{"formula": "SnGeSb4Te8", "sg": "C2/m", "case": "sheet, 2 layers", "xc": "rev-vdW-DF2", "electron effective mass [electron masses]": 0.10}
{"formula": "Cu2ZnSnSeTe3", "sg": "Cm", "xc": "DFT (PBEsol)", "density of states within about 0.2 eV of the Fermi level [states/eV per atom]": 0.093}
{"formula": "VTi2ScO6", "sg": "R3, no. 146", "xc": "HSE03", "remark": "doubtful", "largest spin moment on one atom [μB]": 2.428}
{"formula": "Ti3Se2", "sg": "I4/mmm, no. 139", "xc": "rVV10", "elastic constant C33 [GPa]": 56.44, "elastic constant C44 [GPa]": 17.22, "Poisson's ratio (Hill average)": 0.234}
{"formula": "CaPtCuGa2", "sg": "I-4m2", "case": "(100) surface, 6.2 Å film", "xc": "hybrid DFT (HSE06)", "density of states within about 0.2 eV of the Fermi level [states/eV per atom]": 0.393}
{"formula": "Ni3PtCo3Mn", "sg": "Pmm2, no. 25", "case": "Pd_Pt, substitution level 1/4", "xc": "DFT (PBEsol)", "lattice constant a [Å]": 3.518, "lattice constant b [Å]": 3.573, "lattice constant c [Å]": 7.143, "mean distance from the doped site to its 12 nearest neighbours [Å]": 2.533, "change in volume per atom [%]": -0.169}
{"formula": "MgCdZnSe3", "sg": "P3m1", "case": "(11-20) surface, 10.4 Å film", "xc": "DFT-LDA", "calculated band gap [eV]": 1.60}
{"formula": "TaAlMg4O8", "sg": "F-43m, no. 216", "xc": "r2SCAN+rVV10", "calculated widest gap near the Fermi level [eV]": 4.905, "calculated gap between filled and empty levels [eV]": 4.905}
{"formula": "MgCaBa", "sg": "C2/m, no. 12", "case": "Na_Ca, substitution level 1/12", "xc": "DFT (PBEsol)", "density of states within about 0.4 eV of the Fermi level [states/eV per atom]": 1.198}
{"formula": "Ca3N2", "sg": "P-3m1, no. 164", "case": "(10-11) face, film thickness 17.8 Å", "xc": "WC", "electron affinity [eV]": 1.46}
{"formula": "Al2ZnW", "sg": "I-4m2, no. 119", "case": "Zn_W⁰, 36-atom supercell", "xc": "r2SCAN-L", "density of states within about 0.4 eV of the Fermi level [states/eV per atom]": 0.209}
{"formula": "SnAl2Sr3O9", "sg": "P-3m1, no. 164", "xc": "DFT-LDA", "density of states within about 0.4 eV of the Fermi level [states/eV per atom]": 0.588}
{"formula": "PdMn3Nb2", "sg": "P6_3/mmc, no. 194", "xc": "DFT-LDA", "density of states within about 0.4 eV of the Fermi level [states/eV per atom]": 1.011}
{"formula": "HfAg3NaS4", "sg": "P-43m, no. 215", "xc": "hybrid DFT (HSE06)", "calculated widest gap near the Fermi level [eV]": 2.393, "calculated gap between filled and empty levels [eV]": 2.393}
{"formula": "Pd3MgP", "sg": "P-1, no. 2", "case": "Pd_P⁰, 30-atom supercell, referenced to the pure elements", "xc": "optB88-vdW", "remark": "doubtful: it includes the strain energy of another functional's geometry", "formation energy [eV]": 1.49}
{"formula": "Ni4Ir3", "sg": "I4/mmm, no. 139", "case": "Ru_Ir (next to 8 Ir and 4 Ni), substitution level 1/15", "xc": "DFT (r2SCAN)", "density of states within about 0.4 eV of the Fermi level [states/eV per atom]": 1.421}